First-principles data

rev-vdW-DF2 predicts that an ordered monolayer of the alcohol C12H26O (R-OH → RO* + ½ H2, R = dodecyl) on Rh(111) (clean surface) (surface density 5.36 molecules per nm², 1 in each cell) (remark: this kind of calculation missed its lab check) has a monolayer thickness (from the uncoated surface's top atom to the molecules', not counting H) of 16.4 Å.

PBEsol ΔSCF on HSE06+D3(BJ) geometries predicts that an O atom (bonded to 1 H at 0.99 Å and 3 Hf at 2.23 to 2.52 Å; bonded to the added H; 6.7 Å into the amorphous HfO2 from the interface) at interstitial H (charge +1; 6.7 Å into the amorphous HfO2 from the interface) in a stack of amorphous HfO2 on monolayer WSe2 (remark: atoms' shifts narrowly missed their lab check; one small model of the interface; includes a wider rearrangement of the stack) has a core-level O 1s binding-energy shift (relative to the same atom without the defect) of 1.39 eV, an initial-state part of the O 1s shift (relative to the same atom without the defect) of 0.84 eV and a final-state (screening) part of the O 1s shift (relative to the same atom without the defect) of 0.55 eV.

r2SCAN ΔSCF on r2SCAN+rVV10 geometries predicts that a surface Hf atom (bonded to 6 O, and to N of the adsorbate; 1.8 Å below the adsorbate-free surface's top heavy atom) beside intact adsorbed tBuNH2 on hydroxylated (-111) surface of monoclinic HfO2 with 2.3 terminal and 2.3 bridging OH groups per nm² (at a coverage of 0.76/nm²) (remark: its lab check passed, but had no case like this; less sure for a transition metal in a compound) has a core-level Hf 4f7/2 binding-energy shift (relative to the substrate's own line) of 0.13 eV, an initial-state part of the Hf 4f7/2 shift (relative to the substrate's own line) of 0.10 eV and a final-state (screening) part of the Hf 4f7/2 shift (relative to the substrate's own line) of 0.03 eV.

DFT-LDA gives wurtzite AlN with Zn on 8.33% of the cation sites and Hf on 8.33% of the cation sites ((0001) film at -2% biaxial strain, one quasi-random Al40Zn4Hf4N48 cell, lowest unconstrained path found for polarization reversal in 48 formula units) (remark: not checked against measurements) a switching barrier of 97.3 meV per formula unit.

DD-PBE0 on HSE06 geometries predicts that indium substituting for tin adjacent to hydrogen at an interstitial site in rutile SnO2 (P4_2/mnm) (charge +1, spin 1/2, about C1 symmetry, nucleus: Sn with 6 O at 2.04 to 2.09 Å, 4.78 Å from the atom with the most spin) has a net spin on the atom (in its Voronoi cell) of 0.000 electrons.

harmonic transition-state theory on rev-vdW-DF2 gives the reaction MoH2Cp2* → MoH2(cyclo[CCHCHCHCH])(Cp)* + H* on Mo(110) precovered with 6.8 O per nm² (simulation cell of 1.75 nm² in the surface plane) (remark: this method missed its lab check on clean surfaces' barriers; an adsorbate's ring lies on the surface, and has nearly left its metal; may be too fast, as any rise to the separated fragments isn't counted) a log10 of the forward rate constant in s⁻¹ (200 °C) of 1.2, a log10 of the forward rate constant in s⁻¹ (300 °C) of 3.4 and a log10 of the forward rate constant in s⁻¹ (400 °C) of 4.8.

BEEF-vdW on rev-vdW-DF2 geometries predicts that an ordered monolayer of the phosphonic acid C4H11O3P (R-PO(OH)2 → RPO3H* + H*, R = butyl, H* on a surface anion) on adsorbate-free rutile-type GeO2(110) (remark: not checked against measurements; sensitive to the slab's thickness; a small difference, which magnifies errors; at one density or more, not every molecule is bonded to the surface; at one density or more, protons moved, so the layer isn't quite the equation's product; at one density or more, a proton has passed between the heads, so the equation gives their average form) has a reaction energy per added molecule (on going from 3.74 to 4.20 per nm², negative if favourable) of -0.5 eV.

r2SCAN+rVV10 gives anion-site P-doped (4.17%) layered hexagonal AlN, constrained flat (relaxed lattice, Al48P2N46 simulation cell) (remark: not checked against measurements) an energy relative to the wurtzite phase of 291.7 meV per formula unit.

HSE06 on r2SCAN geometries predicts that an O atom (bonded to 4 Zn; 1.57 Å from the defect) at interstitial H (charge +1; as a hydroxyl; nearest metals Zn at 2.2 Å, Zn at 2.3 Å, Zn at 2.4 Å, Zn at 2.5 Å and Zn at 2.6 Å) in amorphous In-Zn-O with In:Zn = 1:5 (remark: such values missed their lab check; a learned potential made the glass) has a quadrupole coupling C_Q of ¹⁷O of 1.51 MHz.

HISS gives phosphorus vacancy near the heterointerface of pseudomorphic In0.5Ga0.5P grown on GaAs(001) (3.5 Å into In0.5Ga0.5P from interface no. 1, site having 2 Ga and 2 In atoms as bonding partners) (remark: one site in one model; a metastable level in HSE06; includes a wider rearrangement of the stack; not converged with the cell's size; the same calculation in HSE06 missed its lab check) a transition level above valence band of GaAs (-2/-3) of 1.51 eV.

PBEsol (partly with r2SCAN force constants) + T-matrix and Boltzmann transport predicts that hydrogen substituting for phosphorus in c-BP (charge state +2, off-center H, free-carrier scattering neglected, defect concentration 1×10²⁰ cm⁻³) (remark: the same calculation in r2SCAN missed its lab check on dopants that give free carriers; from a small supercell, whose images affect the defect strongly) has a mean phonon-defect scattering rate (1.5 THz) of 0.52 ns⁻¹, a mean phonon-defect scattering rate (2 THz) of 1.7 ns⁻¹, a mean phonon-defect scattering rate (3 THz) of 8.8 ns⁻¹, a mean phonon-defect scattering rate (4 THz) of 30 ns⁻¹, a mean phonon-defect scattering rate (6 THz) of 220 ns⁻¹ and a mean phonon-defect scattering rate (8 THz) of 200 ns⁻¹.

PBE0-D3(BJ) on r2SCAN+rVV10 geometries predicts that the reaction Hf-O + NH3 → Hf-NH2 + H-O of one molecule with one Hf-O bond in amorphous phase of Hf2Si2O5N2 (breaking one 2.02 Å bond, chosen for its low saddle-point energy, between an attacked Hf with 6 O ligands and a leaving O linking 2 Hf at an angle of 104°) (remark: the same calculation in r2SCAN+rVV10 missed its lab check on reaction energies; a learned potential made the glass; other bonds change too; the search is unsure in glasses with a metal; includes a lasting rearrangement of the glass) has a reaction energy (from the free gas and the empty glass, negative if favourable) of -1.01 eV.

DFT (r2SCAN) gives iodine at an interstitial site in tetragonal TiAl3 (I4/mmm) (energetically most favorable site, I dislodges Al and takes its place, 4 Ti and 8 Al around I, host Al moved off regular sites) a Bader charge of I of -1.17 e and a Bader volume of I of 25.8 Å³.

hybrid DFT (HSE06) gives nitrogen substituting for oxygen in cubic Sc2O3 (total spin moment of 0 μB in the +1 charge state and 1 μB in the 0 charge state) a mass-weighted displacement ΔQ between the charge states (+1/0) of 4.30 amu^½ Å and a largest displacement of an atom between the charge states (+1/0) of 0.72 Å.

LAK on r2SCAN geometries gives BN in the cubic F-43m structure with 1.56% of the B atoms replaced by Be (1.3×10²¹ cm⁻³) (periodic neutral impurities, r2SCAN lattice of the undoped host, spin-orbit coupling neglected) (remark: the same calculation in HSE06 missed its lab check) a calculated change in the band gap on doping (between the host-like band edges) of -0.044 eV.

RPBE on r2SCAN geometries gives platinum substituting for ruthenium in cubic RuSi (Pm-3m) (Δμi ≤ 0 and vacancy E_f ≥ 0 as the only bounds on the rich limits, no limits from other compounds) (remark: not checked against measurements; may not be converged with the cell's size) a solution energy (Ru-rich, Pt from bulk Pt) of 0.50 eV and a solution energy (Si-rich, Pt from bulk Pt) of 0.03 eV.

r2SCAN with HSE06 band edges gives Ce on Ga's site in Ga3AlP4 (P-43m) (an ordered alloy) (remark: not checked against measurements) a highest stable charge of 1 e and a lowest stable charge of 0.00 e.

optB88-vdW//rev-vdW-DF2 gives the reaction TiBr4* → TiBr3* + Br* on Al-terminated γ-TiAl(110) precovered with 8.8 CH3 per nm² (simulation cell of 1.37 nm² in the surface plane) (remark: the same calculation in rev-vdW-DF2 missed its lab check on clean surfaces' barriers; the surface itself rearranges; counts from the reactant's rearranged layer; the top may be too high, as its layer is in a higher form than the reactant's; the search may have missed a lower arrangement of the layer; may include a further rebuilding of the surface; the layer is metastable; only an estimate, as no saddle converged; it binds differently on the clean surface) an energy of the transition state less that on the clean surface, both relative to the gas of 2.22 eV.

r2SCAN on HSE06 geometries predicts that iron substituting for gallium adjacent to scandium substituting for gallium in wurtzite GaN (P6_3mc) (charge +1, spin 2, about C1 symmetry, nucleus: Ga with 4 N at 1.92 to 1.97 Å, 3.24 Å from the atom with the most spin) (remark: the isotropic part lacks core polarization; in a test radical the isotropic part was over 25% off the all-electron value) has an isotropic ⁶⁹Ga hyperfine coupling a of 16.9 MHz and an axial ⁶⁹Ga hyperfine coupling b (A∥ = a + 2b) of 1.86 MHz.

r2SCAN+rVV10//rev-vdW-DF2 predicts that CH adsorbed on N-precovered Ir(111) with 5.8 N atoms per nm² (simulation cell of 1.03 nm² in the surface plane) (remark: the same calculation in rev-vdW-DF2 missed its lab check on clean surfaces) has a formation energy (against CH4(g) and H2(g)) of 1.17 eV and a change in adsorption energy from the clean surface (positive if weaker) of 0.76 eV.

HSE06 on r2SCAN geometries gives an O atom (bonded to 1 In and 2 Ga; 1.77 Å from the defect) at interstitial H (charge +1; as a hydroxyl; nearest metals Ga at 2.3 Å, Ga at 2.5 Å, Ga at 2.6 Å, Ga at 2.7 Å and Ga at 2.9 Å) in amorphous In-Ga-O with In:Ga = 1:5 (remark: such values missed their lab check; a learned potential made the glass) a quadrupole coupling C_Q of ¹⁷O of 4.19 MHz.

HISS gives C on Al's site in α-Al2O3 (R-3c) (net spin 1 μB at charge -2 and 2 μB at charge -3) (remark: one charge is never the lowest (negative U); the spin is unsure; such values missed their lab check) a vertical emission energy if radiative (electron capture at charge -2) of 0.82 eV, a vertical photoionization energy (electron release from charge -3) of 4.52 eV, a vertical emission energy if radiative (hole capture at charge -3) of 4.92 eV and a vertical photoionization energy (hole release from charge -2) of 8.63 eV.

rev-vdW-DF2//r2SCAN+rVV10 gives the reaction CH3* → CH3(g) (desorption of a radical) at a surface In atom at the trench's edge on otherwise bare β2(2×4)-reconstructed InAs(001) surface (one As neighbor left uncapped, A_cell = 2.96 nm²) (remark: not checked against measurements) a desorption energy of 1.29 eV.

TASK on r2SCAN+rVV10 geometries gives γ-InSe (R3m) with Br on 3.12% of the Se sites (5.3×10²⁰ cm⁻³) (bulk layered crystal, periodic array of neutral dopants, site beside 3 In (in its layer's upper half, along z), at the undoped r2SCAN+rVV10 lattice, site symmetry 3m, no spin-orbit coupling) (remark: the same calculation in HSE06 missed its lab check; another form is close in energy, and other methods may prefer it) a calculated change in the band gap (undoped host with as many electrons in jellium) of -0.018 eV.